First-principles data

We ran DFT-HSE06 on Na₂LiNi₃O₆ (#2) (-1.5% biaxial strain in the (010) plane) and found that its magnetic moment per atom is 0.25 Bohr magnetons per atom.

When Bi2Te3 (R-3m) (+0.8% biaxial strain in the (0001) plane) is calculated with DFT-PBE, the calculated bandgap energy is 0.21 eV. As measured, unstrained Bi2Te3 (tellurobismuthite, R-3m) has a band gap of 0.15 eV.

When gamma-Co₂SiO₄ (+1.6% biaxial strain in the (110) plane) is calculated with rigid-ion Morse (force field), the E_strain is 5.055 meV per atom and the direction-averaged in-plane stress σip (positive for tension) is 5.107 GPa.

When Mo₂CuNiAl₈ (#123) (-1.2% biaxial strain in the (100) plane) is calculated with EAM (force field), the E_strain is 0.163 meV per atom and the direction-averaged in-plane stress σip (positive for tension) is -0.153 GPa.

When Ge2SiC (Pmm2) (+1% uniaxial strain along [010]) is calculated with RPBE, the near-Fermi-level density of states (DOS, window half-width ≈ 0.2 eV) is 0.222 states/eV per atom and the mean carrier speed at the Fermi energy is 9.106 10⁵ m/s.

We ran LAK on MoFeGa (I4mm) (remark: doubtful) and found that its near-Fermi-level density of states (DOS, window half-width ≈ 0.2 eV) is 0.690 states/eV per atom and its mean carrier speed at the Fermi energy is 3.123 10⁵ m/s.

When Sr₂RuNbO₆ (#87) is calculated with DFT-PBEsol, the magnetic moment per atom is 0.10 Bohr magnetons per atom.

We ran DFT-PBEsol on Mo₃TlTe₃ (#176) (+1.5% uniaxial strain along [11-20]) and found that its E_strain is 0.548 meV per atom and its uniaxial stress (tension positive) is 0.524 GPa.